Calculated properties

crystal	space group	case	functional	remark	result
GaN	-	Ca-Cd pair (CaGa–CdGa), net spin 1 μB at charge -1 and 0 μB at charge -2, in a metastable form at charge -2	DD-r2SCAN	the pair isn't bound at some charges; from an extrapolated curve; such barriers missed their lab check, and real ones can be far lower	ΔE_b for hole capture, q = -2 (classical, from potential energy curves along the configuration coordinate) 0.66 eV
Mo	Im-3m	Mo-site Cr at an edge dislocation with b ∥ ⟨100⟩, Burgers vector ⟨100⟩, line along ⟨011⟩, glide plane (011), one defect per 8.9 Å of line	PBEsol	the same calculation in r2SCAN missed its lab check in other metals	defect–dislocation interaction energy, with attraction counted as positive 1.11 eV
m-ZrO2	-	Hf-N pair (HfZr–NO), charge 0, spin 1/2, on the O site with 3 Zr at a mean 2.09 Å, about C1 symmetry, nucleus: N with 1 Hf at 2.11 Å and 2 Zr at 2.12 to 2.20 Å, part of the defect and with the most spin	HSE06	this charge is never the stable one	atomic p spin population ρ_p (PAW sphere) 0.511 electrons
the gas-phase ion-pair formation e⁻ + CuF(hfac) → Cu(hfac)⁺ + F⁻ + e⁻	-	hfac: hexafluoroacetylacetonato	PBE0-D3(BJ)//ωB97X-D3(BJ)	not checked against measurements	thermochemical threshold E_th(0 K) 9.15 eV
ZnO, layered hexagonal, buckling suppressed by constraint, Ca dopant on 8.33% of cation sites	-	clamped to the wurtzite phase's (0001) plane at +1% biaxial strain, one quasi-random Zn44Ca4O48 cell	r2SCAN+rVV10	-	effective coordination number of Zn 3.3; mean bond distance of Zn to its bonded neighbours 1.910 Å; effective coordination number of Ca 4.6; mean bond distance of Ca to its bonded neighbours 2.177 Å; effective coordination number of O 3.3; mean bond distance of O to its bonded neighbours 1.920 Å
C	Fd-3m	Ru on C's site, charge +1, spin 1/2, about D2d symmetry, nucleus: C with 4 C at 1.54 to 1.56 Å, 2.96 Å from the atom with the most spin, mean of 8 alike	PBEsol on HSE06 geometries	another electronic state than HSE06's; not a gapped ground state in this method	¹³C isotropic hyperfine parameter a_iso -0.66 MHz; axial component b of the carbon-13 hyperfine tensor (A∥ = a + 2b) 0.24 MHz; atomic spin population (Voronoi partitioning) 0.002 electrons
initially bare 4H-SiC(11-20) slab + 7.5 O nm⁻²	-	reaction 1/2 O2(g) → O(surface), 1.07 nm² cell	RPBE//r2SCAN+rVV10	r2SCAN+rVV10 missed its lab check on metals; a rebuilt layer, which a real surface needn't reach	ΔE_r averaged over coverage from 0 to this value -3.86 eV; mean energy of reaction for raising the coverage from 3.7 per nm² to this value -3.98 eV
gas-phase dissociative electron attachment e⁻ + MgCp(vinyl) → MgCp + C2H3⁻	-	-	r2SCAN-D4//ωB97X-D3(BJ)	not checked against measurements	thermochemical threshold E_th(0 K) 2.34 eV
amorphous mixed oxide of indium, gallium and zinc in the atomic proportions 2:1:3	-	O atom (neighbours Zn at 2.01 Å (which has 4 O), Zn at 2.04 Å (5 O), In at 2.12 Å (5 O), In at 2.15 Å (5 O); 2.12 Å from the defect) at an O vacancy (charge +2; the missing O was bonded to 1 In, 1 Ga and 2 Zn; nearest metals Zn at 1.8 Å, In at 2.1 Å, Zn at 2.5 Å, Ga at 2.7 Å and Zn at 3.1 Å), 1 eV broadening, energy scale calibrated to ZnO's measured peak	LAK with a full core hole on r2SCAN geometries	such values missed their lab check; a learned potential made the glass; includes a lasting rearrangement of the glass	O K-edge XANES peak energy (peak 5 of 5) 545.8 eV
amorphous hydrogenated silicon-rich nitride (SiN:H) with 13 atomic percent hydrogen (simulation cell Si52N56H16)	-	reaction Si-H + NH3 → Si-NH2 + H2 of one molecule with one Si-H bond, at one 1.48 Å bond picked as typical, with the attacked Si bonded to H at 1.48, N at 1.75, N at 1.77 and Si at 2.41 Å, and the leaving H to 1 Si	rev-vdW-DF2 on r2SCAN+rVV10 geometries	barely checked against measurements; the glass is a bond-switching model; other bonds change too; probably about 0.2 eV too low, to judge by coupled cluster on molecules; includes the molecule's move from another atom, where it may react more easily	transition-state energy above the molecule's lowest state beside the bond 2.05 eV
gaseous Sc(NH2)(NEtMe)2	-	name: amidobis(ethylmethylamido)scandium	r2SCAN-D4//ωB97X-D3(BJ)	not checked against measurements	ionisation energy (vertical) 6.93 eV; first adiabatic ionization energy (cation relaxes to a rearranged structure) 6.55 eV; AEA 0.32 eV; first VDE of the corresponding monoanion 0.52 eV
zinc-blende ZnS	-	S monovacancy (VS), charge 0, atom: S with 4 Zn at 2.26 to 2.36 Å, 3.8 Å from the defect	r2SCAN	the vacancy's electrons may be shared out unevenly	ground-state Bader charge of S -0.93 e; Bader charge difference Δq of S (defective minus pristine crystal) 0.01 e
amorphous In-Ga mixed oxide with a molar In-to-Ga ratio of 1:5	-	In atom (bonded to 4 O; to 5 O without the defect; 3.84 Å from the defect) at an O vacancy with two H 3.9 and 4.1 Å away (charge 0; as two H on metals; the missing O was bonded to 3 Ga; the metals nearest to the vacant site are Ga at 2.1 Å, Ga at 2.1 Å, Ga at 2.8 Å, Ga at 2.9 Å and Ga at 2.9 Å)	r2SCAN	such values missed their lab check, which had only other elements; a learned potential made the glass; includes a lasting rearrangement of the glass	C_Q (e²qQ/h) of ¹¹⁵In -90 MHz; quadrupole asymmetry parameter η 0.80
excess nitrogen atom in a-Ta50N32O18	-	in one cell, at the highest saddle of the easiest endless path, with nearby atoms Ta 1.98, Ta 2.03, Ta 2.08, Ta 2.13 Å away	r2SCAN	a learned potential made the glass; no mode is imaginary here, as the unstable one also moves the host	frequency of the lowest of three localized N vibrations with the host held fixed 113 cm-1; median of the three nitrogen vibration frequencies in the frozen-host approximation 607 cm-1; highest of the three local vibrational mode (LVM) frequencies of N in the frozen host 763 cm-1
HfO2	Pca21	C on O's site next to Si on Hf's site, charge +1, spin 1/2, on the O site with 4 Hf at a mean 2.18 Å, about C1 symmetry, nucleus: Si with 3 O at 1.66 to 1.68 Å and 1 C at 1.85 Å, part of the defect, 1.85 Å from the atom with the most spin	HSE06	the electron may be partly the host's own; the isotropic part lacks core polarization	²⁹Si principal hyperfine coupling constant (smallest in magnitude) 30.7 MHz; ²⁹Si A-tensor principal component of second-largest magnitude 38.7 MHz; silicon-29 hyperfine interaction along the principal axis of strongest coupling 40.0 MHz
the reaction HCOOH* → HCOO* + H* on Ru(10-15) precovered with 1.8 PhEt per nm²	-	1.69 nm² cell, PhEt: ethylbenzene	rev-vdW-DF2	this method missed its lab check on clean surfaces' barriers; an adsorbed state may be short-lived	forward activation barrier from the adsorbed reactant 0.48 eV
a-SiCN:H (21 at.% H, Si46N32C26H28)	-	reaction Si-N + H2 → Si-H + H-N of one molecule with one Si-N bond, at one 1.84 Å bond picked for a low product, with the attacked Si bonded to 1 N and 3 C, and the leaving N to 3 Si at angles of 84° and 132° to the bond	transition-state theory on r2SCAN+rVV10	not checked against measurements; the glass is a bond-switching model; no tunnelling or back reaction	lg A at 25 °C (prefactor A in s⁻¹, incl. ZPVE contribution) 10.1; lg A at 400 °C (prefactor A in s⁻¹, incl. ZPVE contribution) 10.0; lg A at 900 °C (prefactor A in s⁻¹, incl. ZPVE contribution) 9.8
polar orthorhombic (Pca21) ZrO2 with Zn on 3.12% of the cation sites and Mo on 3.12% of the cation sites	-	stress-free, one quasi-random Zr30ZnMoO64 cell, uniform polarization reversal with oxygen crossing the cation planes, through Pbcm	r2SCAN+rVV10	-	mean distance moved by the anions relative to the cations 0.713 Å; Z* of an anion averaged over its travel -2.02 e
H atom transfer from adsorbed SiHCH3 to the Si-terminated Mo5Si3(110) surface, leaving SiCH3*	-	-	RPBE//rev-vdW-DF2	-	forward activation barrier from the adsorbed reactant 0.16 eV
CdI2-type ZnBr2 on SnS2 in antiparallel AbC BaC stacking	-	sites lettered from the bottom, anions in capitals, strained to a common lattice	r2SCAN+rVV10	not checked against measurements	VBM energy at 0.32 of the Γ→M path referenced to the vacuum level above -7.082 eV; contribution of layer 1 from the bottom to the valence band maximum 96 %; contribution of layer 2 from the bottom to the valence band maximum 4 %; conduction band edge at M with respect to the vacuum level above the slab -5.132 eV; share of the CBM partial charge density in layer 1 from the bottom 99 %; share of the CBM partial charge density in layer 2 from the bottom 1 %
polar o-ZrO2 with 6.25% of the cations replaced by Lu and 1.56% of the O sites left vacant as compensation	-	(111) film at -2% biaxial strain, one quasi-random Zr30Lu2O63 cell, uniform polarization reversal with the polar and spacer layers swapping roles	HSE06 on r2SCAN+rVV10 geometries	not checked against measurements	ferroelectric switching energy barrier 30.8 meV per formula unit
H stripping from SiHN(C(CH3)(NCH(CH3)2))(CH(CH3)2)* to SiN(C(CH3)(NCH(CH3)2))(CH(CH3)2)* + H* on NiSi(010) with Ni/Si termination (axes b < a < c)	-	-	harmonic transition-state theory on rev-vdW-DF2	this method missed its lab check on barriers; the surface itself rearranges	log10 of the reverse rate constant in s⁻¹ at 300 °C, per site at unit coverages 3.6
hydroxylated (101) face of α-cristobalite SiO2 with 4.9 OH nm⁻² present as single silanols	-	band of the symmetric Si-C stretch of CH3 bonded to Si (mixed with the symmetric Si-O stretch of O bonded to two Si; one mode per cell) at the reacting site before the step O-SiMe3* + [AlMe2(OiPr)]2 → O-Al2Me3(OiPr)2* + SiMe4 (earlier: SiMe3(NMe2) binds at O-H and loses NMe2 as HNMe2), 1.6 nm² cell	r2SCAN+rVV10	less sure, as it couples to atoms that were held	share of the assigned vibration in the band 72 %
Ge(111), with one H on each top Ge atom	-	etch step (*Ge)GeI3 + I2(g) → *GeI + GeI4(g) (I2 breaking the last Ge-Ge back bond; once the site has reacted with 2 HI), 1.25 nm² cell	r2SCAN+rVV10	-	r(Ge–I) for the newly formed bond, product 2.66 Å
wurtzite AlN	P63mc	Be on Al's site next to Zr on Al's site, charge 0, atom: Be with 4 N at 1.78 to 1.92 Å, part of the defect	r2SCAN ΔSCF	such values missed their lab check, which had only other elements	Be 1s binding energy minus that of beryllium substituting for aluminum in charge state -1 0.63 eV
Mg/Ti co-substituted wurtzite AlN with cation-site fractions of 16.7% Mg and 16.7% Ti	-	(0001) film at -1% biaxial strain, one quasi-random Al32Mg8Ti8N48 cell, uniform polarization reversal through the layered hexagonal structure	HSE06 on r2SCAN+rVV10 geometries	-	calculated bandgap (at the transition state) 1.5 eV
the transition state of the gas-phase oxidative addition IrCl(CO)3 + SiH2Cl2 → Ir(SiH2Cl)Cl2(CO)3	-	singlet path	ωB97X-D3(BJ)	-	magnitude of the imaginary wavenumber 136 cm-1; net Hirshfeld charge on the first reactant moiety 0.13 e
TiAl	P4/mmm	L10 structure, in uniaxial strain normal to (110), lateral lattice held	PBEsol	past the first instability in r2SCAN	tensile stress (true) at 30% extension 20.2 GPa; tensile stress (true) at 33% extension 20.1 GPa; tensile stress (true) at 36% extension 20.1 GPa; tensile stress (true) at 39% extension 20.0 GPa; tensile stress (true) at 42% extension 20.0 GPa; tensile stress (true) at 45% extension 19.9 GPa
amorphous In-Ga-Zn oxide (In:Ga:Zn = 1:3:2)	-	Ga atom (bonded to 4 O; 2.78 Å from the defect) at interstitial H (charge +1; as a hydroxyl; nearest metals Zn at 2.3 Å, In at 2.6 Å, Ga at 2.8 Å, Zn at 2.9 Å and Ga at 2.9 Å)	HSE06 on r2SCAN geometries	such values missed their lab check; a learned potential made the glass; includes a lasting rearrangement of the glass	nuclear quadrupole coupling constant C_Q of ⁷¹Ga 13.4 MHz
clean (2×2)-reconstructed GaAs(111)B surface	-	reaction PH2C(CH3)3(g) → PHC(CH3)3* + H* (dissociative adsorption) at two atoms of one trimer (bare As and bare As), 1.66 nm² cell	HSE06-D3(BJ)//r2SCAN+rVV10	not checked against measurements	E_ads of the unreacted molecule (negative = bound) -0.62 eV; product energy referenced to the separated reactants -0.25 eV
adsorbed SiH3N(CH3)2 on the Si-terminated (111) surface of C54-phase TiSi2 at a N(CH3)2 precoverage of 3.7 nm⁻²	-	1.36 nm² cell	rev-vdW-DF2	an adsorbed state may be short-lived; it may split as it lands	net QTAIM charge on the adsorbate -0.01 e; change in surface work function after adsorption 0.14 eV; maximum harmonic vibrational wavenumber of the adsorbate 2997 cm-1
Ta-terminated (0001) face of θ-TaN	-	ordered monolayer of the thiol C6H6S (R-SH → RS* + ½ H2, R = phenyl), 3.36 molecules per nm², 1 per cell	optB88-vdW on rev-vdW-DF2 geometries	this kind of calculation missed its lab check; such changes were mostly too negative; noisy by about 0.05 eV; a ring has leant over, and binds through its carbons	Φ_coated − Φ_uncoated -1.80 eV